DFT results

Within r²SCAN + SOC, SrAg2InF8 [P-1] is found to have a spin-only saturation magnetization μ₀M_s of 0.07 T.
cubic MnCo10B3 [Fm-3m] was studied in r²SCAN + SOC, where its spin-only saturation magnetization μ₀M_s equals 1.46 T.
cubic Y4MnGa12 [Im-3m] was studied in r²SCAN + SOC, where its spin-only saturation magnetization μ₀M_s equals 0.09 T.
Within r²SCAN + SOC, cubic Co5PtS8 [F-43m] is found to have a spin-only saturation magnetization μ₀M_s of 0.06 T.
Within r²SCAN + SOC, TiMnCoRh [F-43m] is found to have a spin-only saturation magnetization μ₀M_s of 1.07 T.
cubic VFe2Ru [F-43m] was studied in r²SCAN + SOC, where its spin-only saturation magnetization μ₀M_s equals 1.12 T.
cubic MoMnFe4 [F-43m] was studied in r²SCAN + SOC, where its spin-only saturation magnetization μ₀M_s equals 1.85 T.
cubic CrMn [Pm-3m] was studied in r²SCAN + SOC, where its spin-only saturation magnetization μ₀M_s equals 0.31 T.